With at 1064 nm, r2SCAN carried to HSE06's gap by Miller's rule, we obtain for Rb2LiNbO4 [Cmc21] (wavelength: 1064) an effective NLO coefficient at 1064 nm for optimised phase-matching angles of 0.18 pm/V, a d_eff²/n³ for phase-matched SHG at 1064 nm of 0.01 pm²/V², a d_powder(1064 nm) of 1.15 pm/V and a maximum SHG coefficient d for parallel pump and harmonic polarizations at 1064 nm of 1.84 pm/V. With r2SCAN meta-GGA, we obtain for SrNi2Si2 [I4/mmm] a calculated density of 5.19 g/cm3, a decomposition energy ΔEd (compound minus competing phases) of 23 meV per atom, a cohesive energy of 4.65 eV/atom and a density of states at the Fermi level of 0.57 per eV per atom. With GGA-PBEsol, we obtain for CaCdN [P4/nmm] an e-ph-limited resistivity at 300 K, minimised over current direction of 11.13 uOhm cm, an electrical resistivity anisotropy ratio (max/min) of 39.71, a phonon contribution to the electrical resistivity at 77 K (Ziman formula) of 2.54 uOhm cm, a temperature coefficient of resistivity (TCR) due to electron-phonon scattering at 300 K of 0.39 % per K, a Drude scattering time τ at 300 K of 16.5 fs and a DFT-PBEsol intraband plasma frequency of 4.24 eV. Calculations on Be10P2Se7 [P42/nmc] with r2SCAN+rVV10 yield a calculated density of 3.85 g/cm3, a decomposition energy ΔEd (compound minus competing phases) of 3 meV per atom and a cohesive energy of 4.19 eV/atom. Calculations on VNICl3 [P-1] with r2SCAN+D4 yield a magnetic moment of 0.00 Bohr magnetons per atom. Calculations on MgBeSe2 [I-42d] with r2SCAN, averaged at 300 K yield an average effective mass of holes of 0.89 m0. Experimentally, BP (zincblende, F-43m) has an electron mass of 0.67 m_e (300 K). With r2SCAN meta-GGA, we obtain for BP [R3m] a lightest principal electron mass of 0.243 m0, an effective electron mass mn* in the direction of largest mass of 1.183 m0, an electron DOS mass of 1.574 m0, a CB to CB+1 separation ΔE at the CBM k-point of 1.15 eV, a hole effective mass in the lightest direction of 0.359 m0 and a largest principal effective mass of holes of 0.617 m0. Calculations on Na4AsH [I41/a] with r2SCAN meta-GGA yield a formation energy per atom of -0.40 eV/atom. Calculations on CaPaPt2P2 [P-3m1] with GGA-PBEsol yield an average volume per atom of 19.1 Å³ per atom. With r2SCAN meta-GGA, we obtain for Pd2BiTe [P-6m2] a magnetic moment of 0.00 Bohr magnetons per atom. With r2SCAN meta-GGA, we obtain for zinc selenate [Cmcm] a magnetic moment of 0.00 Bohr magnetons per atom. With r2SCAN meta-GGA, we obtain for GeF2 [P212121] a high-frequency dielectric constant ε∞ of 2.90, a minimum optical phonon frequency at q = 0 of 18 cm-1, a wavenumber of the highest vibrational mode at the Brillouin zone center with TO–LO splitting of 581 cm-1 and an ω_min of the polar optical modes of 29 cm-1. Calculations on RbBe2F5 [P31m] with TASK yield a computed band gap of 10.67 eV. With phonons alone in r2SCAN, at 300 K, we obtain for CaPd2P2 [I4/mmm] a mean free path of conduction electrons at 300 K with the r2SCAN meta-GGA of 7.2 nm. Calculations on LaSnH [Cmcm] with GGA-PBEsol yield a resistivity of a square wire of width 8 nm at 300 K of 50.7 uOhm cm. Calculations on LiMnP [R-3m] with r2SCAN meta-GGA yield a largest atom-resolved magnetic moment of 3.91 μ_B, a magnetic polarization J of 0.00 T and an energy change from FM to the most stable non-FM ordering of -387 meV per magnetic atom. With r2SCAN meta-GGA, we obtain for Ni3PbN [Pm-3m] an average volume per atom of 12.1 Å³ per atom. Calculations on La2Ir2I [P-6m2] with r2SCAN+rVV10 yield a formation energy per atom of -1.09 eV/atom. When NH4F (P63mc) is measured, the density is 1.01 g/cm³ (solid). Calculations on NH4F [P63mc] with r2SCAN+D3 yield a calculated density of 1.02 g/cm3 and a decomposition energy ΔEd (compound minus competing phases) of -25 meV per atom. Calculations on cesium magnesium triiodide [P63/mmc] with r2SCAN+rVV10 yield a highest Γ-point phonon frequency without LO–TO splitting of 276 cm-1, a dS/dΩ of the strongest Raman line within 120–400 cm⁻¹ of 0.0 10⁻⁹ per cm and steradian and a total Raman efficiency S_tot in the 120–400 cm⁻¹ window without LO lines of 0.0 10⁻⁹ per cm and steradian. With r2SCAN+rVV10, we obtain for Cs6K2O [I4/mmm] a formation energy per atom of -0.38 eV/atom. With HSE06 hybrid DFT, we obtain for LaSeBr [Pca21] a computed band gap of 3.10 eV. With r2SCAN+rVV10, we obtain for LaNi2P2 [I4/mmm] a formation energy per atom of -1.07 eV/atom. With HSE06 hybrid DFT, we obtain for InAl2N3 [Cmc21] a computed band gap of 3.54 eV.